At the GGA-PBEsol level, Ti6InBi [No. 200] shows an E_form of -0.18 eV per atom.